{"compound": "monoclinic Ta2GaCl6", "space_group": "#12", "system": "biaxial ε∥ = -1.5%, (001) plane", "method": "r2SCAN+rVV10", "cell length a [Å]": 12.58, "lattice constant b [Å]": 3.271, "unit cell dimension c [Å]": 10.61, "crystal density [g/cm^3]": 5.275, "average distance from each atom to its closest neighbor [Å]": 2.551, "distance from chlorine to the closest atom in its first coordination shell [Å]": 2.485}
{"compound": "OsNi12Ga3", "space_group": "P4/mmm", "method": "MACE-MPA-0 (machine-learned potential)", "remark": "without LO-TO splitting", "highest optical phonon frequency at Γ [cm-1]": 249}
{"compound": "orthorhombic Mo2RuNiSi2", "space_group": "#46", "method": "DFT (r2SCAN)", "density of states N(E) averaged over approximately EF ± 0.4 eV [states/eV per atom]": 0.857, "relative energy vs. R3m ordering [meV atom⁻¹]": 5.957}
{"compound": "triclinic C18H12Cl4", "space_group": "#2", "method": "DFT (LDA)", "remark": "doubtful: it includes the strain energy of another functional's geometry", "ΔHf [eV/atom]": -0.06}
{"compound": "triclinic BaAgAuSiTe3Se", "space_group": "#1", "method": "DFT (r2SCAN)", "me* [mₑ]": 0.38}
{"compound": "monoclinic Cs2UO2Br4 (dicesium uranyl tetrabromide)", "space_group": "#12", "method": "DFT-PBEsol", "ΔHf [eV/atom]": -2.15}
{"compound": "orthorhombic Ti2Sb2TeSe", "space_group": "#44", "system": "under 1 GPa", "method": "DFT (r2SCAN)", "cell length a [Å]": 3.685, "lattice constant b [Å]": 5.637, "unit cell dimension c [Å]": 12.75, "crystal density [g/cm^3]": 6.846, "average distance from each atom to its closest neighbor [Å]": 2.728, "distance from tellurium to the closest atom in its first coordination shell [Å]": 2.762}
{"compound": "trigonal CuCoNiSn2", "space_group": "#156", "method": "MACE-MPA-0 (machine-learned potential)", "isotropic shear modulus μ (Hill approximation) [GPa]": 39.13, "Young's modulus E in the Hill approximation [GPa]": 105.0, "elastic stiffness constant C11 [GPa]": 173.0, "elastic stiffness constant C12 [GPa]": 99.86, "elastic stiffness constant C13 [GPa]": 70.84, "elastic stiffness constant C33 [GPa]": 172.5}
{"compound": "monoclinic MgHgZn2TeSe3", "space_group": "#9", "method": "DFT-PBEsol", "me* [mₑ]": 0.07}
{"compound": "Ni2CoAgIn2", "space_group": "Amm2", "system": "on the lattice of Ni2AuAgIn2", "method": "DFT (r2SCAN)", "average distance from each atom to its closest neighbor [Å]": 2.580, "average of the 10 shortest interatomic distances from the Co site [Å]": 2.836}
{"compound": "Bi2Se3", "space_group": "P31c", "system": "+2% biaxial strain in the (10-10) plane, other dimensions held", "method": "r2SCAN+rVV10", "orientationally averaged effective hole mass (harmonic average) [mₑ]": 1.188, "lab value": "unstrained Bi2Se3 (R-3m): hole mass 0.125 m_e"}
{"compound": "monoclinic Au8InSn2", "space_group": "#12", "system": "biaxial ε∥ = -2.25%, (001) plane", "method": "DFT-PBEsol", "density of states N(E) averaged over approximately EF ± 0.4 eV [states/eV per atom]": 0.343, "strain energy [meV atom⁻¹]": 2.730, "mean in-plane stress σ∥ (positive = tensile) [GPa]": -0.860}
{"compound": "monoclinic CaPdSn", "space_group": "#14", "method": "MACE-MPA-0 (machine-learned potential)", "softest optical mode frequency at q = 0 (negative if unstable) [cm-1]": 44.37}
{"compound": "rhombohedral RbNa2Au3BiP", "space_group": "#160", "method": "ωB97X", "calculated bandgap energy [eV]": 4.57}
{"compound": "tetragonal NiCu4", "space_group": "#139", "method": "DFT (r2SCAN)", "density of states N(E) averaged over approximately EF ± 0.2 eV [states/eV per atom]": 0.480}
{"compound": "trigonal PbHg2SeTe2", "space_group": "#156", "method": "DFT-PBEsol", "ΔHf [eV/atom]": -0.13}